Within r2SCAN meta-GGA, niobium impurity at the CSL Σ5 (310)[001] symmetric tilt boundary in fcc copper (one solute per 0.81 nm² of boundary area) (remark: this method missed its lab check) is found to have an energy change on moving the solute from a substitutional site in bulk Cu to the most stable segregation site of -1.22 eV.